We ran MS1 on monoclinic CoRhAg2Te8 (#12) and found that its E_form is -0.23 eV atom⁻¹.

When tetragonal CuIn4AlTe8 (#111) is calculated with DFT-r2SCAN, the E_form is -0.45 eV atom⁻¹.

When Pd2CdCu3 (P4/mmm) is calculated with r²SCAN+SOC, the E_form is -0.10 eV atom⁻¹.

We ran SevenNet-0 (machine-learned potential) on monoclinic RbTl2CO3F (#11) and found that its E_form is -1.56 eV atom⁻¹.